tetragonal BaNbNO₂ (P4mm, tetragonal) | SCAN+rVV10 | formation energy per atom: -2.64 eV/atom
TaSi2CGe2 (Imm2) | HSE06 hybrid DFT | formation energy per atom: 0.31 eV/atom
rhombohedral NaTlBa₂Br₆ (R3, rhombohedral) | GGA-PBEsol | formation energy per atom: -1.89 eV/atom
triclinic Pt₂SnPdSe₈ (P1̄, triclinic) | rVV10 | formation energy per atom: -0.32 eV/atom
tetragonal MgRu₂Ge₂ (I4/mmm, tetragonal) | LAK | formation energy per atom: -0.23 eV/atom
tetragonal Cu₂As (P4/nmm, tetragonal) | mBEEF | formation energy per atom: -0.02 eV/atom
tetragonal HfNi₂B₂ (I4/mmm, tetragonal) | HSE06 hybrid DFT (remark: doubtful: it includes the strain energy of another functional's geometry) | formation energy per atom: -0.62 eV/atom
SrCaMgS3 (C2/c) | GGA-PBEsol | formation energy per atom: -1.91 eV/atom
tetragonal CdHgSnGeAs₄ (I4̄, tetragonal) | WC (remark: doubtful: it includes the strain energy of another functional's geometry) | formation energy per atom: 0.01 eV/atom
Cu2ZnGeSe3Te (Cm) | r2SCAN meta-GGA | formation energy per atom: -0.37 eV/atom
trigonal Ba₂Ag (P3̄m1, trigonal) | DFT-LDA | formation energy per atom: -0.08 eV/atom
PtCu2Al (I-4m2) | AM05 | formation energy per atom: -0.49 eV/atom
trigonal Li₂RhO₂F (P3̄m1, trigonal) | SCAN+rVV10 | formation energy per atom: -2.12 eV/atom
tetragonal CdHgSe₂ (I4̄2d, tetragonal) | MACE-MPA-0+D3(BJ) (machine-learned potential) | formation energy per atom: -0.38 eV/atom
cubic Li₃TaSe₄ (P4̄3m, cubic) | HSE06 hybrid DFT | formation energy per atom: -1.17 eV/atom
monoclinic Te₄AsP₃Se₂ (Cm, monoclinic) | r²SCAN+D3(BJ) | formation energy per atom: 0.09 eV/atom
cubic CaLaCuGa (F4̄3m, cubic) | GGA-PBEsol | formation energy per atom: -0.30 eV/atom
monoclinic Ba₂Sr₂CaO₅ (Cm, monoclinic) | HSE06 hybrid DFT | formation energy per atom: -2.67 eV/atom
monoclinic Bi₂Sb₂SeSTe₄ (P2/m, monoclinic) | SCAN (remark: doubtful: it includes the strain energy of another functional's geometry) | formation energy per atom: -0.19 eV/atom
BaAgF6 (R-3m) | SOGGA | formation energy per atom: -2.03 eV/atom
monoclinic YSc₃Cu₄Si₄ (C2/m, monoclinic) | r2SCAN meta-GGA | formation energy per atom: -0.68 eV/atom
trigonal Ti₄CP₂N (P3̄m1, trigonal) | mBEEF | formation energy per atom: -1.27 eV/atom
Li4CuNI2 (Immm) | GGA-PBEsol | formation energy per atom: -0.84 eV/atom
triclinic Hf₃Zr₃C (P1, triclinic) | AM05 (remark: doubtful: it includes the strain energy of another functional's geometry) | formation energy per atom: -0.22 eV/atom